Computed values

| Formula | Space group | Theory | Result |
|---|---|---|---|
| TlCuHgS2 | P2/c | r2SCAN+rVV10 | band centre from the valence band top (filled shells, Hg 5d) -7.34 eV; electrons per atom (filled shells, S 3p) 4.8; band centre from the valence band top (filled shells, S 3p) -3.29 eV |
| TiNiPdZn | I-4m2 | r2SCAN meta-GGA | nearest neighbours (Ni–Zn) 2.64 Å; nearest neighbours (Ti–Ni) 2.64 Å; nearest neighbours (Ti–Pd) 2.64 Å |